First-principles data

Crystal	System	Theory	Remark	Result
aqueous-phase reaction between H2O2 and Ti(OH)3(NH2) forming NH3 and Ti(OH)3(OOH)	1 M in pure H2O, no dissociation, no explicit solvent waters	PBE0-D3(BJ)/SMD//B3LYP-D4	checked against only a few measurements	G(products) − G(reactants) at 25 °C -13.8 kJ/mol
4H-silicon carbide	Pt_i migration, path: the lowest for long-range travel within one plane, charge +2	DFT-r2SCAN	a rival form or path lies close; not checked against measurements	ΔV_m (> 0 if the migration barrier rises under compression) -0.2 Å3; strain derivative of the migration barrier for biaxial strain in the (001) plane (tensile positive) 80 meV/%; min. dE_m/dε over orientations (uniaxial stress ∥ [100], tensile ε > 0) -22 meV/%; maximum strain derivative of the migration barrier over orientations, uniaxial stress along [100] (tensile strain positive) 141 meV/%
Al_2 on TiN(111) with the next N plane completely substituted by O	putative global minimum, unreacted with the surface	r2SCAN+rVV10	this method missed its lab check; an idealized termination	energy per atom to break the cluster up completely into isolated adatoms on the surface -0.20 eV; reaction energy for cluster(N) → cluster(N−1) + isolated adatom, all adsorbed -0.40 eV; formation energy per metal atom (reference: bulk metal) 0.21 eV; E_bind per atom, free-atom reference (positive = stable) 3.53 eV
a-In-Zn-O (cation ratio In:Zn = 1:3)	O atom (neighbours Zn at 1.97 Å (which has 4 O), Zn at 2.07 Å (5 O), In at 2.17 Å (6 O), In at 2.24 Å (6 O); H at 2.12 Å; 2.12 Å from the defect) at interstitial H (charge 0; as H on metal; nearest metals Zn at 1.7 Å, Zn at 2.1 Å, Zn at 2.8 Å, Zn at 3.0 Å and Zn at 3.1 Å)	HSE06 on r2SCAN geometries	a learned potential made the glass; the structure isn't a minimum in HSE06; this form is never the stable one in HSE06	atomic s spin population ρ_s in the PAW sphere 0.007 electrons; atomic p spin population (PAW sphere) 0.101 electrons